Formula & Symmetry & Case & Functional & Distance from the Ar atom to its nearest neighbour, Te (charge 0) [Å] \\
\hline
rhombohedral Bi2Te3 & R-3m & interstitial Ar & r2SCAN+rVV10 & 3.15 \\